r²SCAN+rVV10//rev-vdW-DF2 predicts that CO2 adsorbate on the silicon-terminated (112) face of tetragonal-phase MoSi2 (remark: the same calculation in rev-vdW-DF2 missed its lab check) has an adsorbate binding energy (negative = attractive) of -0.92 eV and an E_form (ref. H2O(g), CH4(g), H2(g)) of 1.40 eV.
RPBE//rev-vdW-DF2 gives adsorbed SiF4 on Mo(110) with preadsorbed Si at 14.3 atoms/nm² (cell cross-section 1.12 nm^2) (remark: the same calculation in rev-vdW-DF2 missed its lab check on clean surfaces) an adsorbate binding energy (negative = attractive) of 0.09 eV and an adsorption energy difference from the bare surface (positive if weaker) of -0.04 eV.
r²SCAN+rVV10 predicts that SiMe2(NMe2)2 adsorbed on bare W(110) (coverage 0.88 × 10¹⁴ cm⁻², molecular state) (remark: this method missed its lab check; at best metastable, as a reacted form is lower in r2SCAN+rVV10) has an electronic adsorption energy ΔE_ads, exothermic negative of -1.94 eV.
RPBE predicts that HO2 on an otherwise clean Cu(111) surface (coverage 1.14 × 10¹⁴ cm⁻², molecular state) (remark: the same calculation in r2SCAN+rVV10 missed its lab check; at best metastable, as a reacted form is lower in r2SCAN+rVV10) has an electronic adsorption energy ΔE_ads, exothermic negative of -1.14 eV.
ωB97M-V//r²SCAN+rVV10 predicts that CH4/In0.5Ga0.5As(110), clean surface (coverage 0.69 × 10¹⁴ cm⁻², molecular state) (remark: the same calculation in r2SCAN+rVV10 missed its lab check; the alloy is an ordered stand-in) has an electronic adsorption energy ΔE_ads, exothermic negative of -0.25 eV.
HSE06-D3//r²SCAN+rVV10 predicts that HBr adsorbed on 4H-SiC(0001) with monolayer OH termination of the top Si atoms (coverage 1.02 × 10¹⁴ cm⁻², molecular state) (remark: not checked against measurements; an idealized termination) has an electronic adsorption energy ΔE_ads, exothermic negative of -0.32 eV.
rev-vdW-DF2//r²SCAN+rVV10 predicts that WF6/GaN(10-10), clean surface (coverage 1.01 × 10¹⁴ cm⁻², molecular state) (remark: not checked against measurements; partly dissociated, with a bond stretched by over 18%) has an electronic adsorption energy ΔE_ads, exothermic negative of -2.00 eV.
RPBE-D3//r²SCAN+rVV10 gives GaEt3 adsorbed on a free monolayer of WSe2 (coverage 0.66 per nm², intact) (remark: not checked against measurements) an electronic adsorption energy ΔE_ads, exothermic negative of -0.86 eV.
RPBE-D3//r²SCAN+rVV10 predicts that the HCHO/anatase TiO2(101) adsorption system with a bare substrate (coverage 0.86 × 10¹⁴ cm⁻², molecular state) has an electronic adsorption energy ΔE_ads, exothermic negative of -0.54 eV.
RPBE-D3//r²SCAN+rVV10 predicts that NH on the bare p(2×2)-reconstructed Ge(100) surface with buckled dimers (coverage 0.78 × 10¹⁴ cm⁻², molecular state) (remark: the same calculation in r2SCAN+rVV10 missed its lab check; at best metastable, as a reacted form is lower in r2SCAN+rVV10) has an electronic adsorption energy ΔE_ads, exothermic negative of -3.40 eV.
ωB97M-V//r²SCAN+rVV10 predicts that CF3I adsorbed on the hydroxylated α-Al2O3 (0001) surface (15.3 bridging OH nm⁻²) (coverage 0.73 × 10¹⁴ cm⁻², molecular state) (remark: not checked against measurements) has an electronic adsorption energy ΔE_ads, exothermic negative of -0.54 eV.
r²SCAN+rVV10 gives SiMe3(NEt2) adsorbed on amorphous Si2N2O with 1.7 NH2, 3.4 OH and 3.4 NH per nm² (coverage 0.85 × 10¹⁴ cm⁻², molecular state) (remark: not checked against measurements; one small patch, and a learned potential made the glass; the surface is metastable, as it has a lower form) an electronic adsorption energy ΔE_ads, exothermic negative of -0.83 eV.
r²SCAN+rVV10 predicts that Hf(NEt2)4 adsorbed on α-cristobalite SiO2(101) with 2.4 OSiMe3 and 2.4 OH per nm² (coverage 0.61 × 10¹⁴ cm⁻², molecular state) (remark: not checked against measurements; one of several forms of this termination) has an electronic adsorption energy ΔE_ads, exothermic negative of -0.91 eV.
r²SCAN+rVV10//rev-vdW-DF2 gives AlHCl2(ads) on Co(0001) (remark: the same calculation in rev-vdW-DF2 missed its lab check; a bond is so stretched that an adsorbate may be little more than its pieces; some starts fell apart, so it may be short-lived) an adsorbate binding energy (negative = attractive) of -2.08 eV and an E_f [reference phases: Al(s), HCl(g), H2(g)] of -3.76 eV.
optB88-vdW//rev-vdW-DF2 predicts that NH3 adsorbed on Rh(111) precovered with 2.0 CH2CHCH2 per nm² (1.01 nm² cell) (remark: the same calculation in rev-vdW-DF2 missed its lab check on clean surfaces) has an adsorbate binding energy (negative = attractive) of -0.91 eV and an adsorption energy difference from the bare surface (positive if weaker) of 0.22 eV.
RPBE//rev-vdW-DF2 predicts that HCOOH(ads) on Ni(111) (remark: the same calculation in rev-vdW-DF2 missed its lab check) has an adsorbate binding energy (negative = attractive) of -0.05 eV and an E_form (ref. H2O(g), CH4(g), H2(g)) of 2.08 eV.
HSE06-D3//r²SCAN+rVV10 predicts that SiH2Cl2 adsorbed on Si0.5Ge0.5(100)-(2×1), with one H on each dimer atom (coverage 0.82 per nm², intact) (remark: not checked against measurements; one random arrangement of the alloy) has an electronic adsorption energy ΔE_ads, exothermic negative of -0.45 eV.
r²SCAN+rVV10 gives Si(OEt)4 adsorbed on bare TiN(100) (coverage 0.86 per nm², intact) (remark: this method missed its lab check) an electronic adsorption energy ΔE_ads, exothermic negative of -2.10 eV.
RPA@PBEsol//r²SCAN+rVV10 gives SiCl4/GaAs(110), clean surface (coverage 0.74 × 10¹⁴ cm⁻², molecular state) (remark: not checked against measurements; at best metastable, as a reacted form is lower in r2SCAN+rVV10) an electronic adsorption energy ΔE_ads, exothermic negative of -0.37 eV.
r²SCAN+rVV10 predicts that NiCp2 adsorbed on Si(100)-(2×1), with one H on each dimer atom (coverage 0.85 per nm², intact) (remark: not checked against measurements; at best metastable, as a reacted form is lower in r2SCAN+rVV10) has an electronic adsorption energy ΔE_ads, exothermic negative of -0.49 eV.
RPBE//rev-vdW-DF2 predicts that SiH3OC(CH3)(CHC(CH3)(O)) adsorbed on Ru/Si-terminated CsCl-type RuSi(110) (remark: the same calculation in rev-vdW-DF2 missed its lab check; a lower, chelated state may have been missed) has an adsorbate binding energy (negative = attractive) of -0.24 eV and a formation energy w.r.t. CH4(g) + H2O(g) + SiH4(g) + H2(g) of 5.97 eV.
RPBE//rev-vdW-DF2 predicts that SiH3OC(CH3)(CHC(CH3)(O)) adsorbed on Pt(111) (remark: the same calculation in rev-vdW-DF2 missed its lab check; a lower, chelated state may have been missed) has an adsorbate binding energy (negative = attractive) of 0.70 eV and a formation energy w.r.t. CH4(g) + H2O(g) + SiH4(g) + H2(g) of 6.91 eV.
RPBE-D3//r²SCAN+rVV10 gives ZnEt2 adsorbed on fluorinated bixbyite In2O3(111), with 10.1 F per nm² (coverage 0.56 per nm², intact) (remark: not checked against measurements; its spin isn't that in which it was relaxed; the gap nearly closes, so it's sensitive to the cell and method; one of several forms of this termination; at best metastable, as a reacted form is lower in r2SCAN+rVV10) an electronic adsorption energy ΔE_ads, exothermic negative of -1.27 eV.
rev-vdW-DF2//r²SCAN+rVV10 predicts that trimethyl(pyrrolidino)silane adsorbed on bare monoclinic WO3(001) (coverage 0.92 × 10¹⁴ cm⁻², molecular state) (remark: not checked against measurements; the gap nearly closes, so it's sensitive to the cell and method; at best metastable, as a reacted form is lower in r2SCAN+rVV10) has an electronic adsorption energy ΔE_ads, exothermic negative of -1.13 eV.
r²SCAN+rVV10 predicts that CO adsorbed on Ru(0001), with a quarter layer of O in hcp hollows (2×2) (coverage 0.99 per nm², intact) (remark: not checked against measurements) has an electronic adsorption energy ΔE_ads, exothermic negative of -2.19 eV.
HSE06-D3//r²SCAN+rVV10 predicts that ZrCp(NMe2)3 adsorbed on bare Cu2O(111) (coverage 0.81 per nm², intact) (remark: not checked against measurements; partly dissociated, with a bond stretched by over 18%; distant slab atoms move, so it may depend on the cell's size; the surface is metastable, as it has a lower form) has an electronic adsorption energy ΔE_ads, exothermic negative of -3.44 eV.
optB88-vdW//rev-vdW-DF2 predicts that atomic Cl adsorbed on Si-terminated C54-TiSi2(111) precovered with 18.4 Si per nm² (1.36 nm² cell) (remark: the same calculation in rev-vdW-DF2 missed its lab check on clean surfaces; the surface itself rearranges; the layer rearranges into a lower form than its reference; an adsorbed state may be short-lived; the layer is metastable) has an adsorbate binding energy (negative = attractive) of -4.33 eV and an adsorption energy difference from the bare surface (positive if weaker) of -1.07 eV.
optB88-vdW//rev-vdW-DF2 predicts that adsorbed I atom on NiSi(111) with mixed Ni–Si termination (remark: the same calculation in rev-vdW-DF2 missed its lab check) has an adsorbate binding energy (negative = attractive) of -2.80 eV and a formation energy w.r.t. HI(g) + H2(g) of -1.72 eV.
rev-vdW-DF2 predicts that CO2/RuAl(110), clean surface (coverage 1.00 × 10¹⁴ cm⁻², molecular state) (remark: the same calculation in r2SCAN+rVV10 missed its lab check) has an electronic adsorption energy ΔE_ads, exothermic negative of -0.63 eV.
ωB97M-V//r²SCAN+rVV10 gives atomic Cl adsorbed on fluorinated rutile SnO2(110), with 4.7 terminal F and 4.7 bridging F per nm² (surface coverage 0.78 /nm²) (remark: not checked against measurements; depends on the slab's thickness) an electronic adsorption energy ΔE_ads, exothermic negative of -0.15 eV and an adsorption energy with respect to 1/2 Cl2(g) of 1.10 eV.
rev-vdW-DF2//r²SCAN+rVV10 gives Si2Cl6 on bare C-type (bixbyite) Y2O3(111) (coverage 0.52 × 10¹⁴ cm⁻², molecular state) (remark: not checked against measurements; at best metastable, as a reacted form is lower in r2SCAN+rVV10) an electronic adsorption energy ΔE_ads, exothermic negative of -2.11 eV.
rev-vdW-DF2//r²SCAN+rVV10 predicts that Si2H6/β-Ga2O3(010) (clean surface) (coverage 0.73 × 10¹⁴ cm⁻², molecular state) (remark: not checked against measurements; the surface is metastable, as it has a lower form; at best metastable, as a reacted form is lower in r2SCAN+rVV10) has an electronic adsorption energy ΔE_ads, exothermic negative of -0.88 eV.